First-principles data

| crystal | space group | theory | net magnetic moment [μB per atom] |
|---|---|---|---|
| trigonal Cu₂Pd₃Te₄ | P3̄m1, #164 | r2SCAN+rVV10 | 0.0 |